First-principles data

| Crystal | Space group | Functional | Remark | Heat of formation [eV atom⁻¹] |
|---|---|---|---|---|
| Ag2LaSrAs2 | P-3m1, No. 164 | SCAN | doubtful: it includes the strain energy of another functional's geometry | -0.9 |